DFT results

| Crystal | Case | Theory | Bader charge of the Sr atom (defect charge -1) [e] |
|---|---|---|---|
| CuAu-ordered Ga0.5Al0.5As | Sr incorporated on the Al sublattice (Sr_Al), an ordered alloy | r2SCAN meta-GGA | 1.40 |